Computed values

PET-MAD-S 1.6 (machine-learned potential) gives ZrMoIr₆ (space group P4/mmm, tetragonal) a bulk modulus B_0 of 256 GPa.
HISS+SOC predicts that LiSrSb (space group P4/nmm, tetragonal) has a bulk modulus B_0 of 36 GPa.
HSE06 predicts that MgZrAg (space group P63/mmc) has a bulk modulus B_0 of 77 GPa.
MACE-MPA-0 (machine-learned potential) predicts that Sr₂CaBN₃ (space group P4/mmm, tetragonal) has a bulk modulus B_0 of 75 GPa.
PBEsol predicts that LaPd₂Al (space group P6₃/mmc, hexagonal) has a bulk modulus B_0 of 94 GPa.
rigid-ion Morse (force field) predicts that BaSrGe₂O₆ (space group Fm3̄m, cubic) has a bulk modulus B_0 of 194 GPa.
rev-vdW-DF2 predicts that KTlBa₂Br₆ (space group R3, rhombohedral) has a bulk modulus B_0 of 14 GPa.
MACE-MPA-0 (machine-learned potential) predicts that Hf3ZrAl2 (space group P-3m1) has a bulk modulus B_0 of 118 GPa.
PET-OMAD-S (machine-learned potential) gives Pd₉AlSn₂ (space group P3̄m1, trigonal) a bulk modulus B_0 of 164 GPa.
PBEsol gives LaRuCuB2 (space group I-4m2) a bulk modulus B_0 of 133 GPa.
PBEsol predicts that AlZr₆Sn (space group P6̄m2, hexagonal) has a bulk modulus B_0 of 109 GPa.
PBEsol gives Zn₃Al (space group R3̄m, rhombohedral) a bulk modulus B_0 of 84 GPa.
HSE06 predicts that YAg₂Al₃ (space group P6/mmm, hexagonal) has a bulk modulus B_0 of 92 GPa.
PBEsol gives Ta₂Pd (space group I4/mcm, tetragonal) a bulk modulus B_0 of 229 GPa.
PBEsol predicts that Mg₂Cd₂ZnTe₅ (space group I4̄m2, tetragonal) has a bulk modulus B_0 of 41 GPa.
HSE06 gives EuCa3Zn2 (space group P4mm) a bulk modulus B_0 of 23 GPa.
PET-MAD-S 1.6 (machine-learned potential) gives Ti₃Mo₃SnGe (space group R3, rhombohedral) a bulk modulus B_0 of 156 GPa.
MACE-MPA-0 (machine-learned potential) predicts that Os₂AlInO₈ (space group P1̄, triclinic) has a bulk modulus B_0 of 187 GPa.
PBEsol gives YSc₄InN₆ (space group Pmmm, orthorhombic) a bulk modulus B_0 of 197 GPa.
PBEsol predicts that Zn₂Hg₄Se₅Te (space group P3m1, trigonal) has a bulk modulus B_0 of 51 GPa.
HSE06 predicts that W₂IrRu (space group I4/mmm, tetragonal) has a bulk modulus B_0 of 358 GPa.
PET-OMAD-S (machine-learned potential) gives Mg₄Hg₂Te₅S (space group P1, triclinic) a bulk modulus B_0 of 38 GPa.
PBEsol gives CsNaS (space group P6̄m2, hexagonal) a bulk modulus B_0 of 21 GPa.
PET-OMAD-S (machine-learned potential) predicts that Hf₂Mo₃Pt (space group R3̄m, rhombohedral) has a bulk modulus B_0 of 205 GPa.
PBEsol gives Y2VAu3 (space group R-3m) a bulk modulus B_0 of 108 GPa.
PET-MAD-S 1.6 (machine-learned potential) gives Ba₄ZnBi₅ (space group C2/m, monoclinic) a bulk modulus B_0 of 31 GPa.
vdW-DF2 predicts that Li2ZnSiS4 (space group I-42m) has a bulk modulus B_0 of 45 GPa.
PBEsol gives NbNi4 (space group I4/m) a bulk modulus B_0 of 231 GPa.
PBEsol gives LaAgMg₄In (space group P4/mmm, tetragonal) a bulk modulus B_0 of 48 GPa.
BEEF-vdW gives CaLiZrIn (space group F4̄3m, cubic) a bulk modulus B_0 of 47 GPa.
MACE-MPA-0 (machine-learned potential) predicts that Ge₄Sn₂SeTe₅ (space group P3m1, trigonal) has a bulk modulus B_0 of 28 GPa.
PET-OMat-S (machine-learned potential) predicts that CaMg₂Al₂Se₆ (space group P1, triclinic) has a bulk modulus B_0 of 30 GPa.